Computed values

Within PET-OMat-S (machine-learned potential), CuRuAl2 (P4/mmm, no. 123) (3 + 3 superlattice) is found to have a volume of 13.4 Å³/atom.
Within PBEsol, Gd2Ir3Rh3C2 (R-3m, no. 166) (1 + 1 superlattice) is found to have a formation enthalpy of -0.36 eV/atom.
Within Stillinger-Weber (force field), CdHgTe2 (P3m1, no. 156) (1 + 1 superlattice) is found to have a bulk modulus K of 42 GPa.
MnFeAl4 (P4/mmm, no. 123) was studied in PBEsol, where its length of lattice vector a equals 2.991 angstrom, its length of lattice vector c equals 8.539 angstrom, its density equals 4.755 g/cm³, its nearest-neighbor distance averaged over all atoms equals 2.486 angstrom and its mean bond length at the Mn site for 8-fold coordination equals 2.495 angstrom.